| Crystal | Symmetry | Case | Functional | Remark | Result |
|---|---|---|---|---|---|
| trigonal W$_{3}$TaCN$_{3}$ | No. 156 | - | r2SCAN | - | average DOS within approximately ±0.4 eV of the Fermi level 0.263 states/eV per atom |
| YB6 | Pm-3m | neutral Y vacancy, 28-atom cell | r2SCAN | - | average DOS within approximately ±0.4 eV of the Fermi level 0.055 states/eV per atom |
| monoclinic IrTi$_{3}$Si$_{4}$ | No. 6 | point defect Ga$_\text{Si}$ (site 1 of 4), 12.5% Ga | PBE | doubtful: the average over energy may be far from the value at the Fermi level itself, and can even change the other way | average DOS within approximately ±0.4 eV of the Fermi level 0.543 states/eV per atom |
| tetragonal PdPtSi | No. 119 | point defect Co$_\text{Pd}$, 1 in 8 | PBE | - | average DOS within approximately ±0.4 eV of the Fermi level 0.376 states/eV per atom |
| hexagonal copper(II) sulphide | - | point defect Ag$_\text{Cu}$ (3-fold site), 4.17% Ag | PBEsol+D3 | - | average DOS within approximately ±0.4 eV of the Fermi level 0.304 states/eV per atom |
| hexagonal MoNb$_{2}$TiN$_{4}$ | No. 187 | - | PBE | - | average DOS within approximately ±0.4 eV of the Fermi level 0.466 states/eV per atom |
| orthorhombic Sn$_{5}$Ge$_{11}$ | No. 25 | point defect Sb$_\text{Sn}$ (site 1 of 3), 1 in 10 | r2SCAN | - | average DOS within approximately ±0.4 eV of the Fermi level 0.115 states/eV per atom |
| rhombohedral Ta$_{2}$BP | No. 166 | neutral point defect V$_\text{Ta}$, 28-atom cell | r2SCAN | - | average DOS within approximately ±0.4 eV of the Fermi level 0.349 states/eV per atom |
| TaNb3AsP3 | Pmm2 | - | r2SCAN | doubtful: the average over energy may be far from the value at the Fermi level itself, and can even change the other way | average DOS within approximately ±0.4 eV of the Fermi level 0.220 states/eV per atom |
| hexagonal CuCaP | No. 194 | point defect Si$_\text{P}$, 1 in 8 | PBEsol | doubtful | average DOS within approximately ±0.4 eV of the Fermi level 0.146 states/eV per atom |
| hexagonal Co$_{3}$Nb | No. 194 | vanadium incorporated on the Nb sublattice, 25% V | PBE | doubtful | average DOS within approximately ±0.4 eV of the Fermi level 0.991 states/eV per atom; spin polarization near E$_{F}$ -43.06 %; total magnetization of the cell 7.177 μB; maximum site-projected spin moment 0.932 μB |
| rhombohedral RhRu | No. 166 | - | PBEsol | - | average DOS within approximately ±0.4 eV of the Fermi level 1.066 states/eV per atom |
| monoclinic Nb$_{4}$TaZrN$_{6}$ | No. 8 | - | r2SCAN | - | average DOS within approximately ±0.4 eV of the Fermi level 0.309 states/eV per atom; ΔE$_{mix}$ vs. Amm2 TaNb$_{2}$N$_{3}$ and Amm2 ZrNb$_{2}$N$_{3}$ 9.209 meV atom⁻¹ |
| orthorhombic Ti$_{3}$TaSi$_{3}$Ge | No. 25 | neutral point defect Ta$_\text{Ge}$, 32-atom cell | PBE | - | average DOS within approximately ±0.4 eV of the Fermi level 0.673 states/eV per atom |
| Sn2S2SeTe | P1 | As substituting for S (site 4 of 4), 1 in 8 | rVV10 | - | average DOS within approximately ±0.4 eV of the Fermi level 0.362 states/eV per atom |
| WMoCuAl5 | #123 | W-site Hf (Hf_W), 1 in 4 | PBEsol | - | average DOS within approximately ±0.4 eV of the Fermi level 0.275 states/eV per atom |
| trigonal VAlC$_{2}$ | No. 156 | under +2% of biaxial strain in the (0001) plane (on the ordered crystal's own axes) | PBE | - | average DOS within approximately ±0.4 eV of the Fermi level 0.352 states/eV per atom |
| trigonal AlCuAg | No. 156 | neutral point defect Ag$_\text{Al}$, 27-atom cell | LDA | doubtful | average DOS within approximately ±0.4 eV of the Fermi level 0.335 states/eV per atom |
| anti-Th3P4-type Bi$_{3}$La$_{4}$ | - | - | r2SCAN | doubtful | average DOS within approximately ±0.4 eV of the Fermi level 0.981 states/eV per atom |
| Al4N2SbP | Pm | neutral Al vacancy (site 1 of 4), 32-atom cell | PBEsol | - | average DOS within approximately ±0.4 eV of the Fermi level 0.158 states/eV per atom |
| orthorhombic WMoCr$_{2}$N$_{4}$ | No. 42 | - | LDA | doubtful | average DOS within approximately ±0.4 eV of the Fermi level 0.613 states/eV per atom; ΔE$_{mix}$ vs. Pmm2 CrWN$_{2}$ and Pmm2 CrMoN$_{2}$ -2.186 meV atom⁻¹ |
| Ge3Si2C | Cm | neutral Si vacancy (next to 1 C), 36-atom cell | MS2 | - | average DOS within approximately ±0.4 eV of the Fermi level 0.186 states/eV per atom |
| hexagonal FeSe | P63/mmc | As substituting for Se, 25% As | PBE | - | average DOS within approximately ±0.4 eV of the Fermi level 1.120 states/eV per atom; spin polarization near E$_{F}$ -41.52 %; total magnetization of the cell 8.497 μB; maximum site-projected spin moment 2.398 μB |
| orthorhombic TiHf$_{4}$Ta$_{3}$Si$_{8}$ | No. 25 | - | r2SCAN | - | average DOS within approximately ±0.4 eV of the Fermi level 0.478 states/eV per atom |
| monoclinic V$_{2}$Nb$_{3}$TaC$_{6}$ | No. 12 | neutral point defect C$_\text{i}$, 36-atom cell | r2SCAN | - | average DOS within approximately ±0.4 eV of the Fermi level 0.393 states/eV per atom |
| tetragonal TaZr$_{2}$C$_{2}$N | No. 139 | neutral point defect V$_\text{N}$, 30-atom cell | r2SCAN | - | average DOS within approximately ±0.4 eV of the Fermi level 0.257 states/eV per atom |
| tetragonal Ru$_{2}$LaSi$_{2}$ | No. 139 | neutral point defect V$_\text{Ru}$, 25-atom cell | PBE | - | average DOS within approximately ±0.4 eV of the Fermi level 0.545 states/eV per atom |
| orthorhombic FeSc$_{3}$Y$_{3}$P$_{2}$ | No. 38 | - | LDA | - | average DOS within approximately ±0.4 eV of the Fermi level 0.987 states/eV per atom |
| SnCSi6 | R3m | neutral Sn vacancy, 32-atom cell | SCAN | - | average DOS within approximately ±0.4 eV of the Fermi level 0.213 states/eV per atom |
| tetragonal diplatinum silicide | No. 139 | point defect Zn$_\text{Si}$, 1 in 8 | PBE | doubtful: the cell's symmetry or starting geometry may have kept it from a lower structure | average DOS within approximately ±0.4 eV of the Fermi level 0.290 states/eV per atom |
| InGa3Te4 | P3m1 | Zn substituting for In, 1 in 4 | LDA | doubtful | average DOS within approximately ±0.4 eV of the Fermi level 0.114 states/eV per atom |
| C14 TaCo2 | P63/mmc | - | revPBE | - | average DOS within approximately ±0.4 eV of the Fermi level 1.398 states/eV per atom |